Formula & Space group & Case & Method & Effective mass of electrons [m_e] \\
\hline
potassium tin arsenide (K$_{2}$SnAs$_{2}$) & No. 72 & +1.6% axial strain in the [010] direction & PBEsol & 0.16 \\